Computed values

Formula	Symmetry	expt.	Theory	Result
orthorhombic AlPSe2S2	P222	-	r2SCAN+rVV10	ΔE_f -0.55 eV atom⁻¹
cubic Ge3MoO6	Ia-3	-	r2SCAN+U	net spin moment 0.00 Bohr magnetons per atom
tetragonal FeS2 (103) surface	I-42d	-	r2SCAN+rVV10	E_surf 0.08 J/m²
orthorhombic MgCuAs	Pnma	-	r2SCAN meta-GGA	net spin moment 0.00 Bohr magnetons per atom
monoclinic LiAgZr2N2S2	Pm	-	r2SCAN meta-GGA	mass per unit volume 4.89 g/cm^3; crystal binding energy relative to isolated atoms 5.41 eV atom⁻¹
monoclinic Ag2HfGeO5	P2_1/c	-	r2SCAN meta-GGA	mean atomic volume 14.1 Å³ per atom
orthorhombic SrZn2MoN4	Pmn2_1	-	r2SCAN meta-GGA	mean atomic volume 13.9 Å³ per atom
Sr2IrSiSe6	Cmmm	-	r2SCAN meta-GGA	largest atomic magnetic moment 0.29 μB; saturation magnetization 0.00 T; absolute DOS spin polarization at E_F 0.00 %; energy advantage of parallel spin alignment over the best alternative arrangement -9 meV per magnetic atom
AgHg2GaS4	I-4	-	r2SCAN meta-GGA	mean atomic volume 23.7 Å³ per atom
orthorhombic TlFeO(CO3)	P2_12_12	-	r2SCAN+U	largest atomic magnetic moment 4.00 μB; saturation magnetization 0.00 T; energy advantage of parallel spin alignment over the best alternative arrangement -132.8 meV per magnetic atom
monoclinic VO	P2/c	-	r2SCAN+U	calculated band gap 2.44 eV
monoclinic Mg3RuO5	Cc	-	r2SCAN meta-GGA	mean atomic volume 10.2 Å³ per atom
triclinic MgMo2Se7	P1	-	r2SCAN+rVV10	mass per unit volume 5.23 g/cm^3; energy relative to competing phases 170 meV atom⁻¹; crystal binding energy relative to isolated atoms 3.86 eV atom⁻¹
chalcopyrite CuGaSe2	I-42d	band gap = 1.68 eV (chalcopyrite)	HSE06 hybrid DFT	calculated band gap 1.35 eV
tetragonal CrIr2	I4/mmm	-	r2SCAN meta-GGA	calculated band gap 0.00 eV
monoclinic TaSbS4	C2/m	-	r2SCAN+rVV10	mass per unit volume 5.24 g/cm^3; crystal binding energy relative to isolated atoms 4.66 eV atom⁻¹